First-principles data

According to r²SCAN on r²SCAN+rVV10 geometries, a surface O atom (bonded to Si, and to Si of the adsorbate; 0.4 Å below the adsorbate-free surface's top heavy atom) beside the adsorbed product of the step O-H* + Si(nPr)(OMe)3 → O-Si(nPr)(OMe)2* + MeOH on OH-terminated α-cristobalite SiO2(101) bearing 4.9 single Si–OH groups per square nanometer (surface coverage 0.61 nm⁻²) (remark: the product may have lower forms) has an O Bader charge (ground state) of -1.63 e and an atoms-in-molecules (AIM) charge on O with the core vacancy present and its charge counted of -0.91 e.